- CHC adsorbed on Al-terminated RuAl(100): rev-vdW-DF2 smallest bond length between C of the adsorbate and Al of the surface 1.96 Å, smallest bond length between C of the adsorbate and Ru of the surface 2.28 Å, adsorbate C–C bond length 1.38 Å, C-H bond length of the adsorbed species 1.10 Å
- CH3CH2CH2 adsorbed on an aluminum-terminated γ-TiAl(110) slab: rev-vdW-DF2 smallest bond length between C of the adsorbate and Al of the surface 2.01 Å, adsorbate C–C bond length 1.53 Å
- CH3NC(CH3)NCH2 adsorbed on the Al-terminated θ-CuAl2(001) surface: rev-vdW-DF2 smallest bond length between C of the adsorbate and Al of the surface 2.04 Å, smallest bond length between N of the adsorbate and Al of the surface 1.98 Å, maximum C–N bond distance in the adsorbate 1.51 Å, adsorbate C–C bond length 1.50 Å
- single C atom bound to the Al/Sc-terminated Al3Sc(111) slab already bearing 13.8 N adatoms per nm², 1.16 nm² cell: rev-vdW-DF2 (remark: the surface itself rearranges; the layer rearranges into a higher form than its reference, and a lower one may exist; an adsorbed atom has sunk below the surface; an adsorbed state may be short-lived; the layer has a lower arrangement that the search missed; the layer is metastable) smallest bond length between C of the adsorbate and Al of the surface 1.97 Å, smallest bond length between C of the adsorbate and Sc of the surface 2.26 Å
- CH3CH2C adsorbed on Al-terminated Al3Ti(110): rev-vdW-DF2 smallest bond length between C of the adsorbate and Al of the surface 2.00 Å, smallest bond length between C of the adsorbate and Ti of the surface 2.07 Å, adsorbate C–C bond length 1.53 Å, maximum C–H bond distance in the adsorbate 1.11 Å
- CH3 adsorbed on Al/Ni-terminated NiAl(110) precovered with 12.8 Al per nm², 0.94 nm² cell: rev-vdW-DF2 (remark: the surface itself rearranges) smallest bond length between C of the adsorbate and Al of the surface 1.97 Å, C-H bond length of the adsorbed species 1.10 Å